First-principles data

1. Cd-doped zinc-blende ZnS (25% of cations replaced), cell and ions relaxed to zero stress, single Zn36Cd12S48 SQS cell: LDA (remark: not checked against measurements) lattice constant a 5.409 Å
2. GaP (P6_3mc), WZ phase: PBEsol lattice constant a 3.835 Å, lattice constant c 6.322 Å
3. polar Pca2₁ phase of ZrO2 with 3.12 cat.% Ba and 3.12 cat.% Mo, cell and ions relaxed to zero stress, single Zr30BaMoO64 SQS cell: LDA (remark: not checked against measurements) lattice constant a 5.231 Å, lattice constant b 5.040 Å, lattice constant c 5.056 Å
4. polar Pca2₁ phase of Hf0.5Zr0.5O2 with 6.25 cat.% Ba and 12.5 cat.% Nb, cell and ions relaxed to zero stress, single Hf13Zr13Nb4Ba2O64 SQS cell: r2SCAN (remark: not checked against measurements) lattice constant a 5.311 Å, lattice constant b 5.093 Å, lattice constant c 5.106 Å
5. zinc-blende-type GaN alloyed with Mg and Sn at cation fractions of 8.33% and 8.33%, respectively, cell and ions relaxed to zero stress, single Ga40Mg4Sn4N48 SQS cell: PBEsol (remark: not checked against measurements) lattice constant a 4.551 Å
6. Cd-substituted wurtzite ZnO (8.33% cation-site substitution), (0001) layer biaxially strained by -3%, one Zn44Cd4O48 quasirandom cell, no configurational averaging: r2SCAN (remark: not checked against measurements) lattice constant a 3.169 Å, lattice constant c 5.411 Å
7. Al/Mo co-substituted rutile TiO2 (2 Al and 1 Mo per 16 f.u., each replacing one Ti), lowest-energy config. found, stress = 0, SG Cm, ideal rutile axes, a ≤ b: PBEsol (remark: not checked against measurements) lattice constant a 4.583 Å, lattice constant b 4.583 Å, lattice constant c 2.927 Å, volume per formula unit 30.73 Å³, largest deviation of a cell angle from 90° 0.4 degrees
8. PbTiO3 in its perovskite form, Pm phase under (110) epitaxial strain of -2%, referred to pseudocubic axes a ≤ b: r2SCAN+rVV10 (remark: not checked against measurements) lattice constant a 3.893 Å, lattice constant b 4.044 Å, lattice constant c 3.906 Å, volume per formula unit 61.47 Å³, mean bond angle at the anions that join octahedra 168.1 degrees, largest deviation of a cell angle from 90° 1.8 degrees
9. layered hexagonal AlN doped with 8.33 cat% Y, held flat, in-plane cell vectors of the wurtzite phase's (0001) plane scaled by -2% biaxial strain, one special quasi-random Al44Y4N48 cell: r2SCAN (remark: not checked against measurements) lattice constant a 3.107 Å, lattice constant c 4.705 Å
10. polar orthorhombic (Pca21) ZrO2 with Ca on 6.25% of the cation sites and compensating vacancies on 3.12% of the O sites, (001) film at 0% biaxial strain, one quasi-random Zr30Ca2O62 cell: PBEsol (remark: not checked against measurements; the polar phase is strongly distorted) lattice constant a 5.206 Å, lattice constant b 5.079 Å, lattice constant c 5.123 Å
11. zinc-blende-type GaN alloyed with Sr and Sn at cation fractions of 16.7% and 16.7%, respectively, cell and ions relaxed to zero stress, single Ga32Sr8Sn8N48 SQS cell: PBEsol (remark: not checked against measurements) lattice constant a 4.733 Å
12. zinc blende ZnO with Zr on 2.08% of the cation sites and compensating vacancies on 2.08% of the cation sites, stress-free, one quasi-random Zn46ZrO48 cell: r2SCAN+rVV10 (remark: not checked against measurements) lattice constant a 4.549 Å
13. zinc-blende-type AlN alloyed with Zn and Ge at cation fractions of 16.7% and 16.7%, respectively, cell and ions relaxed to zero stress, single Al32Zn8Ge8N48 SQS cell: LDA (remark: not checked against measurements) lattice constant a 4.380 Å
14. Sr-substituted Zn0.67Mg0.33O in the rocksalt structure (Sr cation-site fraction 4.17%), cell and ions relaxed to zero stress, single Zn30Mg16Sr2O48 SQS cell: LDA (remark: not checked against measurements) lattice constant a 4.238 Å
15. cubic rocksalt (B1) GaN with magnesium and tin substituting 16.7% and 16.7% of the cations, respectively, cell and ions relaxed to zero stress, single Ga32Mg8Sn8N48 SQS cell: r2SCAN (remark: not checked against measurements) lattice constant a 4.311 Å
16. cubic rocksalt (B1) ZnO with sodium and yttrium substituting 16.7% and 16.7% of the cations, respectively, cell and ions relaxed to zero stress, single Zn32Na8Y8O48 SQS cell: r2SCAN+rVV10 (remark: not checked against measurements) lattice constant a 4.422 Å
17. zinc-blende-type AlN alloyed with B and La at cation fractions of 12.5% and 12.5%, respectively, cell and ions relaxed to zero stress, single Al36B6La6N48 SQS cell: PBEsol (remark: not checked against measurements) lattice constant a 4.452 Å
18. Al0.75Sc0.25N in the flat-layer P6_3/mmc-type hexagonal structure (planarity imposed), with Ca on 4.17% and Si on 4.17% of cation sites, cell and ions relaxed to zero stress, single Al32Sc12Si2Ca2N48 SQS cell: r2SCAN (remark: not checked against measurements) lattice constant a 3.424 Å, lattice constant c 4.273 Å
19. GaN in the flat-layer P6_3/mmc-type hexagonal structure (planarity imposed), with Zn on 37.5% and W on 12.5% of cation sites, cell and ions relaxed to zero stress, single Ga24Zn18W6N48 SQS cell: r2SCAN+rVV10 (remark: not checked against measurements; an electronic state is unsure) lattice constant a 3.348 Å, lattice constant c 4.753 Å
20. cubic rocksalt (B1) GaN with strontium and germanium substituting 4.17% and 4.17% of the cations, respectively, cell and ions relaxed to zero stress, single Ga44Sr2Ge2N48 SQS cell: LDA (remark: not checked against measurements) lattice constant a 4.233 Å
21. AlN in the flat-layer P6_3/mmc-type hexagonal structure (planarity imposed), with Ca on 8.33% and Zr on 8.33% of cation sites, in-plane cell vectors of the wurtzite phase's (0001) plane scaled by +1% biaxial strain, one special quasi-random Al40Ca4Zr4N48 cell: PBEsol (remark: not checked against measurements) lattice constant a 3.246 Å, lattice constant c 4.487 Å
22. layered hexagonal GaN doped with 33.3 cat% Gd, held flat, in-plane cell vectors of the wurtzite phase's (0001) plane scaled by -3% biaxial strain, one special quasi-random Ga32Gd16N48 cell: r2SCAN (remark: not checked against measurements) lattice constant a 3.311 Å, lattice constant c 6.040 Å
23. layered hexagonal (held flat) AlN with Zn on 8.33% of the cation sites and Zr on 8.33% of the cation sites, clamped to the wurtzite phase's (0001) plane at -3% biaxial strain, one quasi-random Al40Zn4Zr4N48 cell: LDA (remark: not checked against measurements) lattice constant a 3.052 Å, lattice constant c 4.708 Å
24. AlN in the flat-layer P6_3/mmc-type hexagonal structure (planarity imposed), with Li on 4.17% and Si on 8.33% of cation sites, cell and ions relaxed to zero stress, single Al42Si4Li2N48 SQS cell: LDA (remark: not checked against measurements) lattice constant a 3.269 Å, lattice constant c 4.087 Å